Calculated properties

Q: What does PET-OMAD-S (machine-learned potential) give for trigonal MgCdS$_2$ (No. 156) (remark: without LO-TO splitting)?
A: The highest zone-center phonon is 355 cm-1.

Q: What does GGA-PBEsol give for tetragonal PbTiS$_3$ (No. 99)?
A: The volume is 22.9 Å³/atom.

Q: What does GGA-PBEsol give for trigonal Hf$_2$N$_2$S (No. 164) (under 3 GPa)?
A: The change in volume is -1.593 %.

Q: What does r²SCAN give for tetragonal TiNb$_2$Ru$_3$ (No. 123)?
A: The formation energy is -0.45 eV/atom.